Formula  Case  Functional  Remark  Result
interstitial hydrogen near the SiO2-on-Si0.75Ge0.25(001) interface, Si0.75Ge0.25 strained to Si  3.9 Å into Si0.75Ge0.25 from interface 2, Si coordination 2 (charge +1) and 1 (charge -1)  DFT-HSE06  one site in one model; this method missed its lab check  energy of the +1/-1 transition level relative to the valence-band edge of Si0.75Ge0.25 0.48 eV; trap level (+1/-1) below EC of Si0.75Ge0.25 0.43 eV; +1/-1 CTL referenced to the VBM of amorphous SiO2 4.88 eV; trap depth below the conduction band of amorphous SiO2, +1/-1 transition 2.59 eV
Si• with Ge, O and Si back bonds near the interface of HfO2/SiO2 on Si0.75Ge0.25(001) coherently strained to Si  Si0.75Ge0.25 side, 0.6 Å from interface 1, i.e. the upper (001) face of Si0.75Ge0.25 meeting SiO2  DFT-HSE06  one site in one model; this method failed its lab check on Si and SiC  energy of the +1/0 transition level relative to the valence-band edge of Si0.75Ge0.25 0.27 eV
Si vacancy (V_Si) near the interface of a coherent Si0.75Ge0.25 film on Si(001)  7.5 Å into the Si from interface 1, at a site bonded to 4 Si  DFT-HSE06  one site in one model; one charge is only metastable; this method missed its lab check  energy of the +2/+1 transition level relative to the valence-band edge of Si0.75Ge0.25 -0.17 eV; trap level (+2/+1) below EC of Si0.75Ge0.25 1.09 eV; (+2/+1) charge transition level above the Si VBM 0.09 eV; EC − Et (+2/+1, Si) 1.04 eV; energy of the +1/0 transition level relative to the valence-band edge of Si0.75Ge0.25 -0.11 eV; trap level (+1/0) below EC of Si0.75Ge0.25 1.02 eV